First-principles data

MS0 run on V2 W1 (Fd-3m, no. 227), neutral vanadium vacancy (Vac(V)), 24-site supercell finished: density of states within about 0.4 eV of the Fermi energy = 0.814 states/eV per atom